Simulation summary

Mg<sub>4</sub>Ag<sub>5</sub>Bi (space group P4/mmm) by DFT (PBEsol) -> mean atomic volume 18.9 Å³ per atom
Zr<sub>10</sub>Ga<sub>3</sub>Sb<sub>3</sub> (space group P-62m), neutral Ga vacancy, cell size N<sub>atoms</sub> = 32 by hybrid DFT (HSE06) -> density of electronic states g(E) within roughly 0.4 eV on either side of the Fermi level 0.535 states/eV per atom
BeP<sub>2</sub> (space group P2<sub>1</sub>/c), (001) facet, 10.3 Å thick layer by TASK -> valence band maximum below the vacuum level 5.33 eV
AuF2 (space group Cmce), sheet, 4 layers by r2SCAN+D4 -> electron work function 6.25 eV
TiAl (space group R-3m) by HISS -> density of electronic states g(E) within roughly 0.2 eV on either side of the Fermi level 0.635 states/eV per atom, average v<sub>F</sub> 4.577 10⁵ m/s
Ni8CuAu (space group C2/m) by DFT (r2SCAN) -> density of electronic states g(E) within roughly 0.4 eV on either side of the Fermi level 1.096 states/eV per atom, spin polarisation in the vicinity of the Fermi level -71.96 %, Hill shear modulus 80.67 GPa, modulus of elasticity (Hill average) 213.2 GPa, maximum atom-resolved spin moment 0.801 Bohr magnetons, energy relative to the composition-weighted average of Ni<sub>4</sub>Cu and Ni<sub>4</sub>Au in their Immm forms 0.940 meV atom⁻¹
Fe5Ni3B4 (space group Amm2), neutral Fe vacancy (site 1 of 4), 36-atom cell, from the pure elements by DFT (PBEsol) -> defect formation enthalpy ΔH<sub>f</sub> 1.47 eV
Mg3SSe2 (space group Immm), (100) surface, 5.7 Å film by HSEsol -> calculated bandgap 1.14 eV